{"compound": "TiZrNTe2", "system": "V substituting for Zr in a sheet, 1 in 7", "method": "r2SCAN+D3(BJ)", "remark": "doubtful: it includes the strain energy of another functional's geometry", "substitution energy [eV]": 1.64}
{"compound": "Ta4AsP3", "space_group": "C2, no. 5", "method": "DFT-PBE", "volume [Å³/atom]": 16.3}
{"compound": "Al2In2AsSb3", "space_group": "Amm2, no. 38", "method": "LAK", "calculated band gap [eV]": 0.36}
{"compound": "TiHf3N4", "space_group": "Pm-3m, no. 221", "system": "point defect Zr_Ti, 1 in 4", "method": "DFT-PBEsol", "remark": "doubtful", "substitution energy [eV]": -0.18}
{"compound": "FeKSe2", "space_group": "C2, no. 5", "system": "point defect v_K^{0}, 32-atom cell, from the pure elements", "method": "DFT-PBEsol", "formation energy [eV]": 2.57}
{"compound": "AgPb4O4Cl", "space_group": "P4/n", "system": "sheet, 1 layer", "method": "optB88-vdW", "ionization potential [eV]": 5.52}
{"compound": "AuCu3-type In3Sc", "system": "(111) slab, 10.3 Å film", "method": "DFT-PBEsol", "surface energy [J/m2]": 0.73}
{"compound": "NbTa2Ge6", "space_group": "C222, no. 21", "method": "RPBE", "density of states within about 0.4 eV of the Fermi level [states/eV per atom]": 0.354}
{"compound": "HgCdS2", "space_group": "Pca21, no. 29", "system": "(100) slab, 7.2 Å film", "method": "DFT-PBEsol", "surface energy [J/m2]": 0.27}
{"compound": "CaMnAsBi", "space_group": "I-4m2, no. 119", "system": "point defect Fe_Mn, under +3% of biaxial strain in the (001) plane (on the ordered crystal's own axes), 1 in 10", "method": "PET-OMat-S (machine-learned potential)", "substitution energy [eV]": 0.19}
{"compound": "L12 Pt3Mn", "method": "DFT-PBEsol", "formation energy [eV/atom]": -0.31}
{"compound": "W4InAlCu2O16", "space_group": "C2, no. 5", "method": "DFT-PBE", "electron effective mass [m_e]": 1.71}
{"compound": "InH3O3", "space_group": "P63/m, no. 176", "method": "SevenNet-l3i5+D3(BJ) (machine-learned potential)", "volume [Å³/atom]": 9.4}
{"compound": "NiPt2Fe", "space_group": "R3m, no. 160", "method": "DFT-PBE", "lattice constant a [Å]": 2.705, "lattice constant c [Å]": 26.17, "density [g/cm³]": 15.16, "mean distance to the nearest neighbour [Å]": 2.570, "mean distance from Pt to its 12 nearest neighbours [Å]": 2.752, "observed": "NiPt2Fe (ferronickelplatinum, P4/mmm): density = 15.39 g/cm³ (calculated from X-ray cell)"}
{"compound": "ZnBe3STe3", "space_group": "R3m, no. 160", "method": "r2SCAN+rVV10", "volume [Å³/atom]": 21.6}
{"compound": "wurtzite gallium arsenide", "system": "(10-10) slab, 13.7 Å film", "method": "DFT-PBEsol", "ionization potential [eV]": 4.83, "observed": "GaAs (F-43m): ionisation energy = 5.56 eV"}
{"compound": "aluminum nitride", "space_group": "Fm-3m, no. 225", "system": "(110) slab, 8.6 Å film", "method": "PET-OMat-S (machine-learned potential)", "surface energy [J/m2]": 3.09}
{"compound": "SiGe", "space_group": "Cm", "system": "neutral Si vacancy (next to 1 Ge and 3 Si), 36-atom cell", "method": "DFT-PBEsol", "mean outward shift of the defect site's first shell of neighbours [Å]": -0.544, "largest shift of a host atom [Å]": 1.984}
{"compound": "iron monoantimonide", "space_group": "P63/mmc, no. 194", "system": "(10-10) slab, 3.4 Å film", "method": "DFT-PBEsol", "mean distance to the nearest neighbour [Å]": 2.518, "distance between the film's outermost nuclei [Å]": 2.130, "shortest distance between two atoms [Å]": 2.474}
{"compound": "α-cristobalite silica", "system": "(001) slab, 8.8 Å film", "method": "PBE+D3(BJ)", "electron affinity [eV]": 4.50, "observed": "SiO2 (amorphous): electron affinity = 0.9 eV (300 K, approximate)"}
{"compound": "PbSnZr2Sr4O12", "space_group": "P4/m, no. 83", "method": "DFT-PBE", "remark": "doubtful: the cell and its end members may not have kept one structure", "energy of mixing from Sr2ZrSnO6 and Sr2ZrPbO6 in the P4/mbm structure [meV/atom]": 1.743}
{"compound": "Zn3SnMg2S3Se3", "space_group": "P31m, no. 157", "system": "(10-10) slab, 12.1 Å film", "method": "HSE06@PBE", "electron affinity [eV]": 3.25}
{"compound": "w-BN", "space_group": "P63mc", "system": "(11-20) surface, 7.7 Å film", "method": "HSE06@PBE", "calculated band gap [eV]": 5.45, "observed": "bulk BN (hexagonal, P63/mmc): band gap = 6.4 eV (approximate)"}
{"compound": "NbZrF6", "space_group": "Fm-3m, no. 225", "system": "point defect Sc_Zr, 1 in 4", "method": "DFT-PBE", "substitution energy [eV]": -2.13}
{"compound": "Mo2S3Te", "space_group": "P-6m2", "system": "As substituting for Te, 1 in 6", "method": "PBE+D3(BJ)", "substitution energy [eV]": -0.03}
{"compound": "GaNO4", "space_group": "I-4", "system": "(100) surface, 4.5 Å film", "method": "DFT (LDA)", "remark": "doubtful: it includes the strain energy of another functional's geometry", "surface energy [J/m2]": -0.35}
{"compound": "Ni2PtFe", "space_group": "Pmmm, no. 47", "method": "DFT-r2SCAN", "magnetic moment [μB/atom]": 1.22}
{"compound": "FeCo", "space_group": "Pm-3m", "method": "DFT-r2SCAN", "remark": "doubtful", "density of states within about 0.4 eV of the Fermi level [states/eV per atom]": 0.388, "spin polarisation near the Fermi level [%]": -34.62}
{"compound": "TiHfSrPbO6", "space_group": "Pmm2, no. 25", "system": "point defect F_O (next to 2 Hf), 8.33% F", "method": "DFT-PBEsol", "lattice constant a [Å]": 5.622, "lattice constant b [Å]": 5.712, "change in volume per atom [%]": 2.006}
{"compound": "BiSbP2O8", "space_group": "Pm, no. 6", "method": "SevenNet-l3i5 (machine-learned potential)", "highest zone-centre vibration of the computed cell [cm⁻¹]": 1026}
{"compound": "MnCaSi", "space_group": "P4/nmm, no. 129", "system": "point defect v_Si^{0}, 24-atom cell", "method": "DFT-PBEsol", "density of states within about 0.4 eV of the Fermi level [states/eV per atom]": 0.813, "spin polarisation near the Fermi level [%]": -17.94, "net spin moment of the cell [μB]": 16.39, "largest spin moment on one atom [μB]": 2.526}
{"compound": "Zn4SSeTe2", "space_group": "P3m1", "system": "B substituting for Zn (next to 1 S and 3 Te), 1 in 16", "method": "DFT-PBEsol", "remark": "doubtful: the moment doesn't fit the electron count, so bands are partly filled on this k-mesh", "net spin moment of the cell [μB]": 0.555, "largest spin moment on one atom [μB]": 0.116}